Simulation summary

DFT (r2SCAN) gives Cu4PbSiS4Se2 in Cm a ⟨d⟩ from the Si site to its 4 NNs of 2.244 angstrom.
hybrid DFT (HSE06) gives Ba$_{2}$Sr$_{2}$SiGeS$_{8}$ in Pm, monoclinic a ⟨d⟩ from the Si site to its 4 NNs of 2.120 angstrom.
HSE06+D3 predicts that C4H10F4SiS2 in P21/c has a ⟨d⟩ from the Si site to its 4 NNs of 1.646 angstrom.